First-principles data

derived from perturbation theory for the dielectric response (r²SCAN) gives ZrTi2S6 in C2/m, No. 12 a largest principal Born charge of Zr of 8.55 e and a largest principal refractive index of 3.85.